Crystal & Symmetry & Method & Result \\
\hline
CePtSn & Pnma & r2SCAN & plasma frequency 2.04 eV; rms Fermi velocity 2.23 ×10⁵ m/s; resistivity times mean free path 29.6 ×10⁻¹⁶ Ω m²; lowest plasma frequency 1.76 eV; highest plasma frequency 2.24 eV; resistivity times mean free path along best axis 23.3 ×10⁻¹⁶ Ω m² \\
B3RhTa & Cmcm & r2SCAN & plasma frequency 4.44 eV; rms Fermi velocity 5.90 ×10⁵ m/s; resistivity times mean free path 15.5 ×10⁻¹⁶ Ω m²; lowest plasma frequency 3.71 eV; highest plasma frequency 5.16 eV; resistivity times mean free path along best axis 11.6 ×10⁻¹⁶ Ω m² \\
AlBa2Ca & Imm2 & r2SCAN & plasma frequency 2.04 eV; rms Fermi velocity 3.50 ×10⁵ m/s; resistivity times mean free path 44.9 ×10⁻¹⁶ Ω m²; lowest plasma frequency 1.32 eV; highest plasma frequency 2.84 eV; resistivity times mean free path along best axis 26.8 ×10⁻¹⁶ Ω m² \\
NiScSi2Zr & C2/m & r2SCAN & plasma frequency 2.94 eV; rms Fermi velocity 3.48 ×10⁵ m/s; resistivity times mean free path 21.4 ×10⁻¹⁶ Ω m²; lowest plasma frequency 2.69 eV; highest plasma frequency 3.27 eV; resistivity times mean free path along best axis 17.4 ×10⁻¹⁶ Ω m² \\
Ba3In4Zn2 & C2/m & r2SCAN & plasma frequency 1.81 eV; rms Fermi velocity 4.52 ×10⁵ m/s; resistivity times mean free path 78.3 ×10⁻¹⁶ Ω m²; lowest plasma frequency 1.47 eV; highest plasma frequency 2.02 eV; resistivity times mean free path along best axis 66.2 ×10⁻¹⁶ Ω m² \\
CrNb2S6 & C2/m & r²SCAN+rVV10 & plasma frequency 2.64 eV; rms Fermi velocity 4.26 ×10⁵ m/s; resistivity times mean free path 31.3 ×10⁻¹⁶ Ω m²; lowest plasma frequency 1.01 eV; highest plasma frequency 3.79 eV; resistivity times mean free path along best axis 15.5 ×10⁻¹⁶ Ω m² \\
Sr3Ag7Zn2 & R-3m & r2SCAN & plasma frequency 4.08 eV; rms Fermi velocity 5.14 ×10⁵ m/s; resistivity times mean free path 18.5 ×10⁻¹⁶ Ω m²; lowest plasma frequency 3.78 eV; highest plasma frequency 4.61 eV; resistivity times mean free path along best axis 13.7 ×10⁻¹⁶ Ω m² \\
Hf2MgN4Sc & Imma & r2SCAN & plasma frequency 4.96 eV; rms Fermi velocity 8.54 ×10⁵ m/s; resistivity times mean free path 17.2 ×10⁻¹⁶ Ω m²; lowest plasma frequency 4.63 eV; highest plasma frequency 5.17 eV; resistivity times mean free path along best axis 16.1 ×10⁻¹⁶ Ω m² \\
Au4Pd4Sc & I4/mmm & r2SCAN & plasma frequency 5.22 eV; rms Fermi velocity 7.02 ×10⁵ m/s; resistivity times mean free path 14.2 ×10⁻¹⁶ Ω m²; lowest plasma frequency 4.67 eV; highest plasma frequency 5.48 eV; resistivity times mean free path along best axis 13.5 ×10⁻¹⁶ Ω m² \\
O6ScSnSr2 & Fm-3m & r2SCAN & plasma frequency 1.87 eV; rms Fermi velocity 1.97 ×10⁵ m/s; resistivity times mean free path 31.1 ×10⁻¹⁶ Ω m²; spin polarisation of current -100 % \\
IrMn4Nb & F-43m & r2SCAN & plasma frequency 2.00 eV; rms Fermi velocity 2.02 ×10⁵ m/s; resistivity times mean free path 26.6 ×10⁻¹⁶ Ω m² \\
Sr6RhPt2 & P-31m & r2SCAN & plasma frequency 2.42 eV; rms Fermi velocity 4.31 ×10⁵ m/s; resistivity times mean free path 37.6 ×10⁻¹⁶ Ω m²; lowest plasma frequency 2.37 eV; highest plasma frequency 2.44 eV; resistivity times mean free path along best axis 36.7 ×10⁻¹⁶ Ω m² \\
Cu2NbPd9 & P4/mmm & r2SCAN & plasma frequency 3.34 eV; rms Fermi velocity 2.57 ×10⁵ m/s; resistivity times mean free path 13.9 ×10⁻¹⁶ Ω m²; lowest plasma frequency 3.17 eV; highest plasma frequency 3.42 eV; resistivity times mean free path along best axis 12.9 ×10⁻¹⁶ Ω m² \\
MgPt4Sr & F-43m & r2SCAN & plasma frequency 4.75 eV; rms Fermi velocity 3.59 ×10⁵ m/s; resistivity times mean free path 9.88 ×10⁻¹⁶ Ω m² \\
Y3Rh8Zn & R3m & r2SCAN & plasma frequency 3.35 eV; rms Fermi velocity 3.39 ×10⁵ m/s; resistivity times mean free path 16.4 ×10⁻¹⁶ Ω m²; lowest plasma frequency 3.06 eV; highest plasma frequency 3.48 eV; resistivity times mean free path along best axis 15.0 ×10⁻¹⁶ Ω m² \\
Y3NiIn3Si2 & P-62m & r2SCAN & plasma frequency 3.19 eV; rms Fermi velocity 4.15 ×10⁵ m/s; resistivity times mean free path 22.0 ×10⁻¹⁶ Ω m²; lowest plasma frequency 2.78 eV; highest plasma frequency 3.37 eV; resistivity times mean free path along best axis 19.7 ×10⁻¹⁶ Ω m² \\